Computed values

| compound | system | theory | remark | in-plane polarization P_2D [pC/m] | metal-ion effective charge averaged over its polar off-centering [e] |
|---|---|---|---|---|---|
| SnS-type SnSiSSe monolayer in which Si and S sit on the upper side and Sn and Se on the lower side | initialized with a polar distortion and relaxed | r²SCAN | not checked against measurements; the polarization's branch is taken from another method; another form is lower than the polar one | 540 | 3.8 |